DFT results

formula	system	functional	remark	outward E_kin of SiF3 after escape (estimate for 4.088 eV recoil) [eV]	outward E_kin of SiF3 after escape (estimate for 4.441 eV recoil) [eV]
(2×1)-reconstructed Si0.5Ge0.5(100) surface with one H bonded to each dimer atom and 2.4 HF per nm² added afterward	recoil ejection of SiF3 from the surface, entire SiF3 fragment knocked perpendicularly away from the surface, initially held by 1 Si–Ge bond with its Si atom 1.01 Å lower than the highest atom, lateral cell area 1.22 nm², 0 K	r2SCAN molecular dynamics	not checked against measurements	0.15	0.62